DFT results

DFT (r2SCAN) run on Rh₃In intermetallic (space group Pmmn, no. 59), (0 0 1) surface plane, film thickness 9.5 Å finished: surface energy = 1.70 J/m2
DFT (LDA) run on F₂O₃Sr₄ (space group C2/m, no. 12), (0 1 0) surface plane, film thickness 7.2 Å finished: calculated band gap = 2.29 eV